{"compound": "MgAg2GeTe4", "space_group": "I-42m", "method": "DFT-PBEsol", "formation energy [eV per atom]": -0.2}
{"compound": "MnFe2Pt", "space_group": "R-3m", "method": "HISS", "remark": "not the ground state", "net magnetic moment [μB per atom]": 2.7}
{"compound": "Ca2CuO4", "space_group": "I4/mmm", "system": "on the lattice of Sr2CuO4", "method": "DFT-PBEsol", "density of states within about 0.2 eV of the Fermi level [states/eV per atom]": 0.581}
{"compound": "Na2InAlSeS3", "space_group": "P1", "method": "DFT-PBEsol", "lowest optical phonon at the zone centre (negative if imaginary) [cm⁻¹]": 68.60, "mean electronic relative permittivity": 4.642, "long-wavelength refractive index (mean over directions)": 2.155}
{"compound": "rock-salt ZrC", "system": "+3% biaxial strain in the (110) plane, other dimensions held", "method": "MS-PBEl", "theoretical band gap [eV]": 0.0}
{"compound": "ordered Mg0.5Zn0.5S", "space_group": "I-42d", "system": "at 1 GPa", "method": "DFT-PBEsol", "static dielectric constant": 8}
{"compound": "MgTiO3", "space_group": "R32", "method": "DFT-r2SCAN", "mean electron effective mass [electron masses]": 1.93}
{"compound": "CdZnSnO4", "space_group": "Imma", "method": "DFT-r2SCAN", "lattice constant a [Å]": 6.171, "lattice constant b [Å]": 6.388, "lattice constant c [Å]": 9.066, "density [g/cm³]": 6.700, "mean distance to the nearest neighbour [Å]": 2.055}
{"compound": "In5PAs2Sb2", "space_group": "C2/m", "method": "DFT-HSE06", "theoretical band gap [eV]": 0.0}
{"compound": "KLiGeF6", "space_group": "P312", "method": "r²SCAN+D3(BJ)-ATM", "lowest optical phonon at the zone centre (negative if imaginary) [cm⁻¹]": 92.64, "mean electronic relative permittivity": 1.864, "long-wavelength refractive index (mean over directions)": 1.365, "birefringence (extraordinary less ordinary index)": -0.012}
{"compound": "LuZrTi2P2", "space_group": "I4mm", "system": "-1.5% biaxial strain in the (001) plane", "method": "DFT-PBEsol", "volume [Å³ per atom]": 16}
{"compound": "TiPt2Cu", "space_group": "I4/mmm", "method": "EAM (force field)", "bulk modulus [GPa]": 207}
{"compound": "TaNbV2Al2", "space_group": "Imm2", "method": "SevenNet-0 (machine-learned potential)", "remark": "doubtful: it relaxed to a cell whose proportions differ from the given one's by over 8%", "volume [Å³ per atom]": 16}
{"compound": "CsPN2", "space_group": "Fd-3m", "method": "DFT-HSE06", "theoretical band gap [eV]": 4.2}
{"compound": "ordered AlP0.25As0.75", "space_group": "Amm2", "method": "WC", "mean electron effective mass [electron masses]": 0.30}
{"compound": "BaPdSiGe2", "space_group": "I4mm", "system": "+1% biaxial strain in the (100) plane", "method": "DFT-HSE06", "remark": "without LO-TO splitting", "highest zone-center phonon frequency [cm⁻¹]": 263}